Relaxed structures from a DFT study of the reaction Ru(dmpd)2* → Ru(CH3C(CH2)CHC(CH2)CH2)(dmpd)* + H* on Ru(10-15) precovered with 5.9 O per nm²

They can include metastable forms and reference structures, such as a clean host or a free molecule. Learned potentials proposed many of the starting structures, and made any amorphous part.

A slab (O10Ru100), relaxed in rev-vdW-DF2 with the first 50 atoms held:
110
Lattice="14.2115 0 0 -6.4626 11.9131 0 0 0 25" pbc="T T F"
Ru 7.378 0.919 6
Ru 6.086 3.301 6
Ru 4.793 5.684 6
Ru 3.501 8.067 6
Ru 2.208 10.449 6
Ru 0.273 0.148 6.134
Ru -1.02 2.53 6.134
Ru -2.312 4.913 6.134
Ru -3.605 7.296 6.134
Ru -4.897 9.678 6.134
Ru 4.793 1.058 6.803
Ru 3.501 3.441 6.803
Ru 2.208 5.824 6.803
Ru 0.916 8.206 6.803
Ru -0.377 10.589 6.803
Ru 11.899 0.287 6.937
Ru 10.607 2.67 6.937
Ru 9.314 5.053 6.937
Ru 8.022 7.435 6.937
Ru 6.729 9.818 6.937
Ru 2.208 1.198 7.607
Ru 0.916 3.581 7.607
Ru -0.377 5.963 7.607
Ru -1.669 8.346 7.607
Ru -2.962 10.729 7.607
Ru 9.314 0.427 7.741
Ru 8.022 2.81 7.741
Ru 6.729 5.192 7.741
Ru 5.437 7.575 7.741
Ru 4.144 9.957 7.741
Ru -0.377 1.338 8.411
Ru -1.669 3.72 8.411
Ru -2.962 6.103 8.411
Ru -4.254 8.485 8.411
Ru -5.547 10.868 8.411
Ru 6.729 0.567 8.544
Ru 5.437 2.949 8.544
Ru 4.144 5.332 8.544
Ru 2.852 7.714 8.544
Ru 1.559 10.097 8.544
Ru 11.25 1.477 9.214
Ru 9.957 3.86 9.214
Ru 8.665 6.242 9.214
Ru 7.372 8.625 9.214
Ru 6.08 11.008 9.214
Ru 4.144 0.706 9.348
Ru 2.852 3.089 9.348
Ru 1.559 5.471 9.348
Ru 0.267 7.854 9.348
Ru -1.026 10.237 9.348
Ru 8.652 1.61 9.985
Ru 7.391 4.004 10.029
Ru 6.079 6.386 9.999
Ru 4.797 8.771 10.003
Ru 3.511 11.165 10.022
Ru 1.583 0.844 10.14
Ru 0.276 3.239 10.137
Ru -1.012 5.602 10.119
Ru -2.326 7.995 10.107
Ru -3.596 10.367 10.165
Ru 6.078 1.748 10.81
Ru 4.771 4.137 10.805
Ru 3.493 6.538 10.792
Ru 2.208 8.887 10.801
Ru 0.892 11.277 10.828
Ru 13.155 0.98 10.936
Ru 11.896 3.372 10.916
Ru 10.582 5.724 10.929
Ru 9.284 8.117 10.921
Ru 8.002 10.526 10.915
Ru 3.47 1.88 11.637
Ru 2.174 4.264 11.61
Ru -0.357 9.059 11.637
Ru -1.698 11.432 11.635
Ru 7.97 5.86 11.742
Ru 0.928 6.636 11.659
Ru 6.7 8.256 11.747
Ru 5.424 10.651 11.748
Ru 10.646 1.105 11.774
Ru 9.293 3.558 11.761
Ru -1.687 6.745 12.348
Ru 0.959 2.062 12.362
Ru -0.352 4.477 12.373
Ru 5.435 6.013 12.45
Ru -2.996 9.159 12.423
Ru -4.189 11.581 12.376
Ru 7.97 1.237 12.513
Ru 6.659 3.677 12.468
Ru 4.116 8.402 12.483
Ru 2.844 10.754 12.457
Ru 11.268 4.657 13.127
Ru 9.907 6.779 13.144
Ru 8.603 9.319 13.118
Ru 7.388 11.722 13.144
O 9.602 2.135 13.178
Ru 12.619 2.192 13.162
Ru 2.893 6.242 13.291
O -1.343 8.439 13.279
Ru 1.694 8.531 13.296
Ru 5.503 1.444 13.366
Ru 4.191 3.773 13.357
Ru 0.341 11.042 13.383
O -5.166 11.041 14.033
O 0.056 1.543 14.065
O -1.326 3.994 14.056
O -4.045 8.48 14.052
O 3.294 5.035 14.6
O 0.972 9.609 14.591
O 6.128 0.238 14.745
O 4.765 2.602 14.719
